Computed values

Calculations on NaBa3NbO6 (R-3c) with derived from HSE06, and from the study of self-trapping (r2SCAN, with the carrier's self-interaction removed) yield a computed band gap less the depth of the self-trapped hole's level of 2.72 eV. Calculations on Cl<sub>2</sub>F<sub>4</sub>Rb<sub>2</sub>Te (P-1) with derived from HSE06, and from the study of self-trapping (r2SCAN, with the carrier's self-interaction removed) yield a computed band gap less the depth of the self-trapped hole's level of 2.30 eV. With derived from HSE06, and from the study of self-trapping (r2SCAN, with the carrier's self-interaction removed), we obtain for BrClCs<sub>2</sub>F<sub>4</sub>Te (P2<sub>1</sub>/c) a computed band gap less the depth of the self-trapped hole's level of 2.33 eV. Calculations on F<sub>24</sub>Mg<sub>23</sub>N<sub>7</sub>NaO (P4mm) with derived from HSE06, and from the study of self-trapping (r2SCAN+rVV10, with the carrier's self-interaction removed) yield a computed band gap less the depth of the self-trapped hole's level of 2.34 eV.